First-principles data

amorphous Si₃N₄ with surface NH₂ (4.3 nm⁻²) and NH (4.3 nm⁻²), band of the Si-N stretch of NH2 bonded to Si (mixed with the motion of the slab's own bonds; the higher in wavenumber of 2 such; 4 modes per cell) at the reacting site before the step N-H* + SiMe3(NMe2) → N-SiMe3* + HNMe2, 1.2 nm² cell
functional: PBEsol
remark: one small patch, and a learned potential made the glass
d_avg of the bonds involved in the stretching mode: 1.737 Å

the reaction SiF2N(CH3)2* → SiFN(CH3)2* + F* on Ni/Si-terminated NiSi(010) (axes b < a < c)
functional: optB88-vdW//rev-vdW-DF2
remark: not checked against measurements
energy change of the surface reaction, each species adsorbed on its own: -0.39 eV

first intermediate in the aqueous cleavage of the Hf-N bond of Hf(NH2)3-NHHf(NH2)3 (a cluster model of a nitrogen-rich nitride of Hf) by H2O2 (keeping its O-O bond), 3 further explicit waters, etchant at 1 mol/L, a path on which the metal first binds the new group; at this point: with the bond whole and a new group other than water on the metal
functional: ωB97M-V/SMD//B3LYP-D4
Hf(central)–N(leaving) Wiberg index: 0.51

WF₆(a) → WF₅(a) + F(a) on Si-terminated t-WSi₂(112) predosed to a coverage of 7.2 H atoms/nm², 1.24 nm² cell
functional: harmonic transition-state theory on RPBE//rev-vdW-DF2
remark: the layer rearranges into a higher form than its reference, and a lower one may exist; only an estimate, as no saddle converged; may be too fast, as any rise to the separated fragments isn't counted; the reactant is unbound in this method, so this means little
log10 of the rate constant of the forward reaction in s⁻¹ at 200 °C: 7.0
log10 of the rate constant of the forward reaction in s⁻¹ at 300 °C: 7.9
log10 of the rate constant of the forward reaction in s⁻¹ at 400 °C: 8.5

indium gallium zinc oxide (InGaZnO₄) in P2/m, W–Li defect pair (W_In–Li_Zn), Ga and Zn ordered in rows, charge +1, spin 1/2, on the In site with 6 O at a mean 2.19 Å, about C1 symmetry, nucleus: W with 6 O at 1.85 to 2.08 Å, part of the defect and with the most spin
functional: r²SCAN on HSE06 geometries
remark: sensitive to the k-mesh
spin density integrated over the atom's Voronoi cell: 0.742 electrons

amorphous mixed oxide of indium, gallium and zinc in the atomic proportions 1:3:2, O atom (bonded to 2 Ga at 1.81 to 1.82 Å), defect-free, quenched sample 8
functional: HSE06 on r²SCAN geometries
remark: such values missed their lab check; a learned potential made the glass
¹⁷O quadrupolar coupling constant C_Q: -4.91 MHz

amorphous mixed oxide of indium, gallium and zinc in the atomic proportions 2:3:1, In atom (bonded to 5 O at 2.07 to 2.33 Å), defect-free, quenched sample 4
functional: r2SCAN
remark: such values missed their lab check, which had only other elements; a learned potential made the glass
¹¹⁵In quadrupolar coupling constant C_Q: 211 MHz
quadrupole asymmetry parameter η: 0.25

non-polar Pbcn phase of Hf₀.₇₅Zr₀.₂₅O₂ with 3.12% of the cations replaced by Ca and 1.56% of the O sites vacant for charge compensation, stress-free, one quasi-random Hf23Zr8CaO63 cell
functional: HSE06 on r²SCAN+rVV10 geometries
remark: not checked against measurements
ΔE relative to the polar Pca2_1 phase: 34.2 meV per formula unit